First-principles data

a CuLaP2Se6 monolayer with the CuInP2S6 prototype structure (in a form with the mobile ion in the middle plane, moved towards the other metal, on the polar form's lattice) was studied in DFT (LDA) (remark: not checked against measurements), where its relative energy with respect to the polar structure equals 135.45 meV per 10-atom cell.